DFT results

## gas-phase reaction ReCl(CO)5 → Re(CO)5 + Cl
ωB97M(2)//PBE0-D3(BJ) results
bond dissociation enthalpy at 298 K: 368.4 kJ mol⁻¹

## (111)-oriented polar orthorhombic Hf0.5Zr0.5O2 (space group Pca2_1) between short-circuited (0001)-oriented ruthenium electrodes, 6 cation layers, ordered alloy, hcp Ru strained to match the film, abrupt interfaces, single domain, P referenced to cubic fluorite, 1/2 extra F per outermost cation at the top interface, P pointing toward that interface
HSE06 band edges on the r2SCAN+rVV10 line-up results
remark: this method missed its lab check
electron barrier height for polarization directed away from the interface: 2.31 eV
n-type SBH (polarization into the interface): 2.56 eV
hole barrier height for polarization directed away from the interface: 3.48 eV
φ_Bp at the interface where P points from the film into the electrode: 3.23 eV

## Sr10Al4Si6O (Immm), relaxed using the r2SCAN functional, a the shortest axis and c the longest
PBEsol results
specific Sharvin conductance, (111) plane: 0.126 ×10¹⁵ S/m²

## monoclinic HfO2 (P21/c), point defect Ti_Hf, charge -1, spin 1/2, about C1 symmetry, nucleus: Hf with 7 O at 2.07 to 2.26 Å, 3.42 Å from the atom with the most spin
r2SCAN on HSE06 geometries results
remark: hardly checked against measurements for such a metal; the isotropic part lacks core polarization
A_iso(¹⁷⁷Hf): 5.51 MHz
¹⁷⁷Hf dipolar HFC A_dip (A∥ = A_iso + 2A_dip): -0.15 MHz